{"formula": "Ge7SbSi16", "sg": "Pm", "case": "middle pair", "xc": "LDA", "remark": "doubtful: it includes the strain energy of another functional's geometry", "E(pair) − E(isolated defects) [eV]": 0.192}
{"formula": "Bi2Ga14Se7Te12", "sg": "P1", "case": "middle dopant pair", "xc": "PBEsol", "E(pair) − E(isolated defects) [eV]": -0.011}
{"formula": "Na9Li6Mg", "sg": "R3m", "case": "close pair", "xc": "PBEsol", "remark": "doubtful: the cells may differ in a second way, such as a distortion that only some of them made, so their differences needn't come from the stated change", "E(pair) − E(isolated defects) [eV]": -0.346}
{"formula": "Al10As9Ga3P6Zn2", "sg": "Cm", "case": "distant dopant pair", "xc": "HSE06", "remark": "doubtful: it includes the strain energy of another functional's geometry", "E(pair) − E(isolated defects) [eV]": -0.090}
{"formula": "TlPb5Sn2S4Se4", "sg": "P-1", "case": "far pair", "xc": "vdW-DF-cx", "remark": "doubtful: it includes the strain energy of another functional's geometry", "E(pair) − E(isolated defects) [eV]": -0.073}
{"formula": "Y9ZrIn6", "sg": "P1", "case": "far pair", "xc": "HSE06", "remark": "doubtful: it includes the strain energy of another functional's geometry", "E(pair) − E(isolated defects) [eV]": 0.655}
{"formula": "AsBi3O3S5Sb3", "sg": "Cmm2", "case": "middle dopant pair", "xc": "rVV10", "remark": "doubtful", "E(pair) − E(isolated defects) [eV]": 0.827}
{"formula": "SSc6Se7Y", "sg": "P-4m2", "case": "middle dopant pair", "xc": "HSE06", "remark": "doubtful: it includes the strain energy of another functional's geometry", "E(pair) − E(isolated defects) [eV]": 0.456}
{"formula": "In7RuSb8", "sg": "Fmm2", "case": "small pair separation", "xc": "PBEsol", "remark": "doubtful", "E(pair) − E(isolated defects) [eV]": -0.455}
{"formula": "IrPt5Pd4Si5", "sg": "C2", "case": "far pair", "xc": "r2SCAN+SOC", "remark": "doubtful: it includes the strain energy of another functional's geometry", "E(pair) − E(isolated defects) [eV]": -0.087}
{"formula": "BeZn8Te9", "sg": "Cm", "case": "middle pair", "xc": "r²SCAN", "E(pair) − E(isolated defects) [eV]": -0.046}
{"formula": "Ge6SbSi9", "sg": "P1", "case": "middle dopant pair", "xc": "r²SCAN", "remark": "doubtful: the cell, or its vacuum, may be too small for this result", "E(pair) − E(isolated defects) [eV]": 0.304}
{"formula": "N9W8Zn", "sg": "R3m", "case": "small pair separation", "xc": "CHGNet 0.3.0 (machine-learned potential)", "E(pair) − E(isolated defects) [eV]": -0.146}
{"formula": "Mo2Si16W9", "sg": "C2", "case": "middle dopant pair", "xc": "PET-OMAD-S (machine-learned potential)", "E(pair) − E(isolated defects) [eV]": -0.592}
{"formula": "Pb4Cd2Sn2AsTe7", "sg": "Cm", "case": "middle pair", "xc": "MACE-MPA-0 (machine-learned potential)", "E(pair) − E(isolated defects) [eV]": 0.010}
{"formula": "In3Mg19Sn2", "sg": "P1", "case": "distant dopant pair", "xc": "MACE-MPA-0 (machine-learned potential)", "E(pair) − E(isolated defects) [eV]": -0.042}
{"formula": "Sr3Ca5LuAs6", "sg": "P31m", "case": "middle pair", "xc": "r2SCAN+D3(BJ)-ATM", "E(pair) − E(isolated defects) [eV]": 0.093}
{"formula": "Ba4CuPt7", "sg": "C2221", "case": "middle dopant pair", "xc": "PET-OMAD-S (machine-learned potential)", "E(pair) − E(isolated defects) [eV]": 0.034}
{"formula": "Cd4S6SeZn3", "sg": "C2", "case": "small pair separation", "xc": "r²SCAN", "E(pair) − E(isolated defects) [eV]": -0.014}
{"formula": "Au18Pd13Pt2", "sg": "P1", "case": "small pair separation", "xc": "GAM", "remark": "doubtful: it includes the strain energy of another functional's geometry", "E(pair) − E(isolated defects) [eV]": 0.009}
{"formula": "BiSc7Se2Te2", "sg": "P1", "case": "middle dopant pair", "xc": "r²SCAN", "remark": "doubtful: it includes the strain energy of another functional's geometry", "E(pair) − E(isolated defects) [eV]": -1.941}
{"formula": "LuO12Sr5", "sg": "P1", "case": "middle dopant pair", "xc": "HISS", "remark": "doubtful: it includes the strain energy of another functional's geometry", "E(pair) − E(isolated defects) [eV]": -1.265}
{"formula": "BrS11Ta6", "sg": "P3", "case": "distant dopant pair", "xc": "OFR2", "remark": "doubtful: it includes the strain energy of another functional's geometry", "E(pair) − E(isolated defects) [eV]": -0.278}
{"formula": "As2Cu5SbSe8", "sg": "P1", "case": "small pair separation", "xc": "optPBE-vdW", "remark": "doubtful: it includes the strain energy of another functional's geometry", "E(pair) − E(isolated defects) [eV]": -0.612}